Computed values

formula  case  method  remark  result
Rh(111)/Si-terminated 3C-SiC(111) coincidence interface containing Zn  A = 0.75 nm² per solute, coincidence lattice of 4:3 surface meshes, azimuthal rotation 30°, SiC strained by 0.7% and 0.7%  PBEsol  not checked against measurements; an idealized interface, with no sites tried inside the SiC  minimum segregation energy over all sites, relative to a substitutional site in bulk Rh (negative if bound) -0.13 eV
molybdenum at the coincidence interface joining Rh(111) to bcc Ta(110)  1 solute per 0.75 nm², 6:5 surface unit cell match, twist angle 19.5°, Ta strain -0.4% and -2.4%  RPBE  not checked against measurements; an idealized interface, with no sites tried inside the Ta  minimum segregation energy over all sites, relative to a substitutional site in bulk Rh (negative if bound) 0.09 eV
Pd at the Rh(111)/α-Al2O3(0001) coincidence interface with Al-terminated α-Al2O3  solute replacing the most open Rh atom, one per 0.75 nm², 3:1 surface-cell coincidence, 30° rotation, strain on Al2O3 -2.2% and -2.2%  r2SCAN  not checked against measurements; an idealized interface, with no sites tried inside the Al2O3; the cell's two interfaces act on each other across the thin layer; the host has moments that may be an artifact  E_seg relative to a substitutional site in bulk Rh (negative if bound) 0.03 eV
magnesium impurity at the CSL Σ5 (310)[001] symmetric tilt boundary in fcc rhodium  solute coverage of one atom per 0.91 nm²  r2SCAN  this method missed its lab check  minimum segregation energy over all sites, relative to a substitutional site in bulk Rh (negative if bound) -0.48 eV
Pt at the Rh(111)/α-quartz SiO2(0001) coincidence interface with O-terminated SiO2  substitutional solute on the Rh sublattice at 3.1 Å from the interfacial plane, 0.81 nm² per solute, 13:4 supercell matching, rotation 13.9°, in-plane strain in SiO2 of -1.5% and -1.5%  r2SCAN  not checked against measurements; an idealized interface, with no sites tried inside the SiO2  E_seg relative to a substitutional site in bulk Rh (negative if bound) 0.02 eV